Q: What does SevenNet-l3i5 (machine-learned potential) give for ordered Mg0.75Hg0.25Te [Pm] (remark: without LO-TO splitting)?
A: The top optical phonon is 222 cm-1.

Q: What does PET-OMAD-S (machine-learned potential) give for Ga4AlBN6 [R3] (pressurized to 2 GPa) (remark: without LO-TO splitting)?
A: The top optical phonon is 792 cm-1.

Q: What does PET-MAD-S 1.6 (machine-learned potential) give for Hf2CoN [Cmcm] (uniaxial [010] strain of -2.4%) (remark: without LO-TO splitting)?
A: The top optical phonon is 504 cm-1.

Task: estimate the r2SCAN+D3(BJ)-ATM result for KZn2BO3Cl2 [R32] (remark: without LO-TO splitting).
Answer: top optical phonon 1275 cm-1

Q: What does PBEsol give for Li2RhSb [F-43m] (remark: without LO-TO splitting)?
A: The top optical phonon is 398 cm-1.

Q: What does HSE06 give for TiPt5P [P4/mmm] (under +2.25% shear between [110] and [001]) (remark: without LO-TO splitting)?
A: The top optical phonon is 358 cm-1.

Q: What does r²SCAN give for La6Cu3Ni [Amm2] (under uniaxial strain of +1% in the [010] direction, other dimensions fixed) (remark: without LO-TO splitting)?
A: The top optical phonon is 118 cm-1.

Q: What does SevenNet-l3i5 (machine-learned potential) give for Au2CdSiSeTe3 [Cm] (remark: without LO-TO splitting)?
A: The top optical phonon is 338 cm-1.

Task: estimate the MACE-MPA-0 (machine-learned potential) result for BeCuAgGeTe4 [I-4] (remark: without LO-TO splitting).
Answer: top optical phonon 436 cm-1

Task: estimate the r²SCAN result for NbCo3S4 [P-43m] (remark: not the ground state; doubtful: the cells may be in different spin or electronic states, so their differences needn't come from the stated change; without LO-TO splitting).
Answer: top optical phonon 452 cm-1

Q: What does PBEsol give for Al6PAs4Sb [P3m1] (on the lattice of Ga6PAs4Sb) (remark: without LO-TO splitting)?
A: The top optical phonon is 430 cm-1.

Task: estimate the CHGNet 0.3.0 (machine-learned potential) result for Y2ZnIn [Fm-3m] (biaxially strained by +1% in the (110) plane) (remark: without LO-TO splitting).
Answer: top optical phonon 97 cm-1

Q: What does MACE-MPA-0 (machine-learned potential) give for Hf3WN4 [Cmmm] (remark: without LO-TO splitting)?
A: The top optical phonon is 485 cm-1.

Q: What does PBEsol give for TiSi2C3 [P3m1] (remark: without LO-TO splitting)?
A: The top optical phonon is 817 cm-1.

Task: estimate the HSE06 result for BaSr2InO [P4/mmm] (remark: without LO-TO splitting).
Answer: top optical phonon 203 cm-1

Q: What does PBEsol give for Cs3Rb2CuSb2 [R-3m] (under +3% shear between [0001] and [11-20]) (remark: without LO-TO splitting)?
A: The top optical phonon is 235 cm-1.

Task: estimate the r²SCAN result for SrNa2SiTe4 [I-42m] (remark: without LO-TO splitting).
Answer: top optical phonon 346 cm-1

Task: estimate the PET-OMat-S (machine-learned potential) result for RuCu8 [I4/mmm] (remark: without LO-TO splitting).
Answer: top optical phonon 222 cm-1

Q: What does PET-OMAD-S (machine-learned potential) give for Sc2ZrIn [P4/mmm] (+2% (001) biaxial strain, out-of-plane dimension fixed) (remark: doubtful: it relaxed to a cell whose proportions differ from the given one's by over 8%; without LO-TO splitting)?
A: The top optical phonon is 173 cm-1.

Q: What does PET-OMat-S (machine-learned potential) give for TlCoCl3 [P63/mmc] (-2.4% biaxial strain in the (10-10) plane) (remark: without LO-TO splitting)?
A: The top optical phonon is 260 cm-1.

Task: estimate the SevenNet-l3i5 (machine-learned potential) result for Rh2Co3Ni [C2/m] (uniaxial [001] strain of -1%) (remark: without LO-TO splitting).
Answer: top optical phonon 312 cm-1

Task: estimate the HSE06 result for Sr2Mn2OTe2F2 [I4/mmm] (uniaxial [110] strain of -0.5%) (remark: without LO-TO splitting).
Answer: top optical phonon 367 cm-1

Task: estimate the PBEsol result for Al2S2Se [Imm2] (remark: without LO-TO splitting).
Answer: top optical phonon 436 cm-1

Q: What does MACE-MPA-0 (machine-learned potential) give for Sr2CaPbTe4 [P2/m] (uniaxial [001] strain of +1.5%) (remark: without LO-TO splitting)?
A: The top optical phonon is 162 cm-1.